We ran r²SCAN+rVV10 on a freestanding Hf₀.₅Zr₀.₅O₂ membrane with (011) faces and 8 cation layers, derived from the polar oIII polymorph (Pca2_1) (polar axis: c, ordering: alternate Hf and Zr planes, adsorbate loading per face: 3 HF per 37 Å²) (remark: not checked against measurements; includes the effect of the field from its faces' net charge; the bare film is only metastable) and found that its adsorption energy per HF relative to the bare film (negative if favorable) is -2.115 eV. When a free-standing (112) film of 8 cation layers cut from tetragonal (P42/nmc) HfO2 (indexed on a 3.6 × 3.6 × 5.2 Å cell, with 1 × (O replaced by 2 Cl) on each face per 36 Å² cell) is calculated with LDA on r²SCAN+rVV10 geometries (remark: not checked against measurements; the bare film is only metastable; it may have no barrier to the lower form; only metastable), the reaction energy relative to the bare film per O replaced by 2 Cl, consuming HCl and releasing H₂O (negative if favorable) is -2.751 eV. When a free-standing (011) film of 6 cation layers cut from polar orthorhombic (Pca21) ZrO2 (polar axis c, 1×2 cell, with 1 × (O²⁻ added on the positive face and O²⁻ taken off on the negative face) per 76 Å² cell) is calculated with one-shot HSE06 on r²SCAN+rVV10 orbitals and geometries (remark: not checked against measurements; the bare film is only metastable), the E(film with charges on its faces) − E(bare film), per charge pair is -1.845 eV and the IE shift vs. bare film (from bulk Ev, avg. of both faces) is -0.25 eV.